Computed values

According to r²SCAN on HSE06 geometries, the (Si_C + V_C) complex in 4H-silicon carbide in P63mc, hexagonal (4H polytype, charge -1, spin 1/2, on the quasi-cubic site of C and the quasi-cubic site of C, about C1 symmetry, nucleus: C with 4 Si at 1.87 to 1.96 Å, 4.64 Å from the atom with the most spin, mean of 2 alike) (remark: in a test radical the isotropic part was over 25% off the all-electron value) has an isotropic ¹³C hyperfine coupling a of 59.8 MHz and an axial ¹³C hyperfine coupling b (A∥ = a + 2b) of 4.67 MHz.